DFT results

Pr2O3 (P-3m1) | hybrid DFT (HSE06) | maximum local spin moment: 1.892 Bohr magnetons
MgPb2 (P-6m2), Au substituting for Mg, 25% Au | DFT (PBEsol) (remark: doubtful) | density of states within about 0.4 eV of the Fermi energy: 0.432 states/eV per atom
CaMg<sub>3</sub>O<sub>8</sub> (R-3), neutral Mg vacancy defect, 24-atom supercell | DFT-LDA | avg. 1NN radial relaxation around the defect (+ outward, − inward): 0.143 Å | largest displacement of a host atom: 0.407 Å
TiSi<sub>4</sub>C<sub>5</sub> (R3m), substitutional N on the C site (site 4 of 5), with 6.67% nitrogen | DFT (PBEsol) (remark: doubtful) | net magnetic moment of the simulation cell (spin only): 1.001 Bohr magnetons | maximum local spin moment: 0.206 Bohr magnetons
MgZnGe<sub>2</sub>O<sub>6</sub> (Cm) | hybrid DFT (HSE06) (remark: doubtful: it includes the strain energy of another functional's geometry) | mixing enthalpy with respect to C2/m MgGeO<sub>3</sub> and C2/m ZnGeO<sub>3</sub>: 0.243 meV per atom
CSi<sub>2</sub> (Imm2) | DFT (r2SCAN) | density of states within about 0.2 eV of the Fermi energy: 0.132 states/eV per atom
Co<sub>2</sub>NiCu<sub>2</sub>(001) slab (Immm), 18.6-Å-thick slab | DFT-LDA | total magnetic moment per atom: 0.71 μ_B/atom
Zn<sub>2</sub>HfSnO<sub>6</sub> (R3) | DFT (PBEsol) | cell volume per atom: 11.4 Å³/atom
HfZrTi<sub>2</sub>O<sub>8</sub> (Pm) | DFT (PBEsol) | highest Γ-point phonon frequency of the simulation cell: 972.9 cm^-1 | mixing enthalpy with respect to Pmc21 HfTiO<sub>4</sub> and Pmc21 ZrTiO<sub>4</sub>: 0.160 meV per atom
wurtzite-derived ZnSiN<sub>2</sub>(100) slab, 10.5-Å-thick slab | HSE06@PBE | theoretical lowest direct bandgap: 3.482 eV
hexagonal GeO<sub>2</sub>(0001) slab, 9.5-Å-thick slab | DFT-LDA | ionisation energy: 8.54 eV
CdCrSe<sub>2</sub>(11-20) slab (R3m), 4.2-Å-thick slab | WC | maximum local spin moment: 3.950 Bohr magnetons